We ran MACE-MPA-0 (machine-learned potential) on trigonal Fe3Co4Ni3 (P3m1) and found that its compression modulus is 163 GPa.
We ran PET-OMAD-S (machine-learned potential) on orthorhombic Ti4Ru3Cu (Fmmm) and found that its compression modulus is 185 GPa.
We ran DFT-PBEsol on rhombohedral In5Ga2Sb7 (R3m) and found that its compression modulus is 44 GPa.
We ran SevenNet-l3i5 (machine-learned potential) on monoclinic Hf4Zn2Cd5 (P2/m) and found that its compression modulus is 86 GPa.
We ran SevenNet-0 (machine-learned potential) on orthorhombic Sc3Pt2Ga (Immm) and found that its compression modulus is 112 GPa.
We ran MACE-MPA-0 (machine-learned potential) on NaLaZr2O6 (P4/mmm) and found that its compression modulus is 166 GPa.
We ran PET-MAD-S 1.6 (machine-learned potential) on tetragonal HgSnSTe (P4/mmm) and found that its compression modulus is 51 GPa.
When tetragonal Li2InGaTe4 (I-42m) is calculated with PET-OMat-S (machine-learned potential), the compression modulus is 26 GPa.